Computed values

Within r2SCAN, BaBeSi [P63/mmc] is found to have an atomic volume of 24 Å³ per atom. GdNi9Si4 [I4/mcm] was studied in r2SCAN, where its atomic volume equals 12 Å³ per atom. Sr2RhSi3 [P6/mmm] was studied in r2SCAN, where its atomic volume equals 23 Å³ per atom. Within r2SCAN+rVV10, LuYBr3 [C2/m] is found to have an atomic volume of 29 Å³ per atom. Within r2SCAN+rVV10, Ba3InN [C2/m] is found to have an atomic volume of 35 Å³ per atom. Within r2SCAN+rVV10, Tl2ReBr6 [I4/m] is found to have an atomic volume of 30 Å³ per atom. Within r2SCAN, NbMo2O6 [P42/mnm] is found to have an atomic volume of 12 Å³ per atom. Within HSE06, Cs2ScAlS4 [C2/c] is found to have an atomic volume of 31 Å³ per atom.